When ThO2 (Fm-3m) at ambient pressure is measured, the refractive index is 2.2 (visible spectrum). When ThO2 (thorium dioxide) (Fm-3m) (at 9 GPa) is calculated with HSE06+BSE (remark: doubtful), the binding energy of the lowest direct exciton is 0.499 eV and the refractive index at 589 nm with excitons is 2.193. Experimentally, ZrO2 (phase not stated) at ambient pressure has a refractive index of 2.15 (visible). When rutile-type zirconia (at 8 GPa) is calculated with HSE06+BSE, the binding energy of the lowest direct exciton is 0.388 eV and the refractive index at 589 nm with excitons is 2.267. When HfGeO4 (hafnium germanate) (I-4m2) is calculated with HSE06+BSE, the binding energy of the lowest direct exciton is 0.696 eV, the energy of the lowest bright exciton is 4.545 eV and the refractive index at 589 nm with excitons is 2.031. We ran HSE06+BSE on BaLaO2Cl (P4mm) (remark: doubtful) and found that its binding energy of the lowest direct exciton is 0.706 eV and its refractive index at 589 nm with excitons is 1.962.